DFT results

orthorhombic ordered AgSn0.5Ge0.5Te2 (Fmm2, no. 42), neutral Sn vacancy, 32-atom cell, from the pure elements
functional: PBEsol
remark: doubtful
formation energy: 0.81 eV

BiSnSbTe4, neutral antisite Te on the Sb sublattice in a sheet, 28-atom cell, from the pure elements
functional: HSE06
remark: doubtful: it includes the strain energy of another functional's geometry
formation energy: 1.15 eV

hexagonal zirconium tin silicide Zr5Sn3Si (P6_3/mcm, no. 193), neutral antisite Sn on the Si sublattice, 36-atom cell, from the pure elements
functional: LDA
remark: doubtful: it includes the strain energy of another functional's geometry
formation energy: 1.03 eV

tetragonal Mg-Sc-Rh compound Mg3Sc4Rh (P4/mmm, no. 123), neutral Sc vacancy (12-fold site), 32-atom cell, from the pure elements
functional: r2SCAN
formation energy: 1.62 eV

trigonal hafnium zirconium iridium antimonide Hf3Zr3IrSb2 (P31m, no. 157), neutral antisite Zr on the Hf sublattice, 27-atom cell, from the pure elements
functional: HSE06
remark: doubtful: it includes the strain energy of another functional's geometry
formation energy: -0.07 eV

monoclinic ordered Mg0.25Cd0.5Zn0.25O (Cm, no. 8), neutral Cd vacancy (site 4 of 4), 32-atom cell, from the pure elements
functional: HSE06
remark: doubtful: it includes the strain energy of another functional's geometry
formation energy: 5.74 eV

tetragonal Sr-Pt-Ni-Ga compound Sr2Pt4NiGa3 (P-4m2, no. 115), neutral Ga vacancy (5-fold site), 30-atom cell, from the pure elements
functional: r2SCAN
formation energy: 1.71 eV

tetragonal ZrHfCN (P4mm, no. 99), neutral N vacancy (next to 2 Hf and 4 Zr), 48-atom cell, from the pure elements
functional: r2SCAN+rVV10
formation energy: 3.92 eV